- HfZrZn (P6$_{3}$/mmc, No. 194): PET-OMat-S (machine-learned potential) lowest q = 0 optical phonon frequency ν$_{opt}$ (minus sign if imaginary) 74.33 cm^-1
- Cs$_{2}$SrF$_{4}$ (I4/mmm, No. 139), under 1 GPa: DSH calculated direct gap E$_{g}$,dir 11.46 eV
- HfSnPtSe$_{6}$ (R3, No. 146), under biaxial strain of -1.2% in the (0001) plane: PET-OMat-S+D3(BJ) (machine-learned potential) E$_{strain}$ 2.483 meV per atom, average in-plane stress (tensile positive) -1.419 GPa
- Sr$_{2}$BiH$_{2}$ (I4/mmm, No. 139), using the Sr$_{2}$BiF$_{2}$ cell parameters: r²SCAN calculated bandgap energy 0.00 eV
- Nb4InZnC2 (P-6m2): r²SCAN volumetric mass density 7.870 g cm⁻³, avg. NN distance r$_{NN}$ 2.370 angstrom, unit-cell edge length a 3.165 angstrom, c-axis lattice parameter 14.00 angstrom, average of the 12 shortest interatomic distances from the Zn site 3.008 angstrom
- Mo2PtCu (Pmm2): HSE06 (remark: doubtful: it includes the strain energy of another functional's geometry) formation energy from the elements -0.03 eV/atom
- Ca$_{2}$FeO$_{3}$ (Immm, No. 71), using the Sr$_{2}$FeO$_{3}$ cell parameters: LDA total magnetic moment per atom 0.44 μ_B/atom
- AgReO$_{4}$ (I$\bar{4}$, No. 82): GGA-PBEsol bulk elastic modulus 3 GPa [lab value: AgReO4 (I41/a): bulk modulus 31 GPa]